Computed values

Crystal, Space group, Case, Theory, Calculated band gap [eV]
orthorhombic Zn3MgS3Se, "Amm2, no. 38", -2% (001) biaxial strain, HSE06 hybrid DFT, 3.07
monoclinic SrBa3C8, "C2, no. 5", under +5.4% shear between [100] and [010], HSE06 hybrid DFT, 3.44
BeHg2Zn2Se5, I-4m2, +2.4% uniaxial strain along [100], r2SCAN meta-GGA, 0.79
Pt4Au, R-3m, -, r2SCAN meta-GGA, 0.00
orthorhombic Al3InP3As, "Pmm2, no. 25", "ε_biax = +1.5% in the (001) plane, all other strains zero", DFT (PBEsol), 1.38
tetragonal TaKAs2, "I-42d, no. 122", +1.6% (001) biaxial strain, GW (G0W0 from HSE06), 1.19
trigonal AlCdRbBr6, "P312, no. 149", -, HSE06 hybrid DFT, 4.49
K2FeGeTe4, I-42m, +0.5% uniaxial strain along [001], mTASK, 0.49
ZrAuZn2, P4/mmm, -, HSE06 hybrid DFT, 0.00
monoclinic La6AsP3Se2, "C2, no. 5", -, HSE06 hybrid DFT, 0.00
orthorhombic Co2NbZr2, "Immm, no. 71", +2.4% (001) biaxial strain, r2SCAN meta-GGA, 0.00
SrInGeH, P3m1, -, LDA (VWN), 0.47
WZnAl2, I-4m2, at 15 GPa, LDA+SOC, 0.00
KSrBiI6, P312, -, HSE06 hybrid DFT, 3.71
Cs2HgGeS4, C2, -, TPSSh, 2.98
orthorhombic ScSbO4, "Cmmm, no. 65", under uniaxial strain of -1.6% in the [010] direction, DFT-LDA, 1.54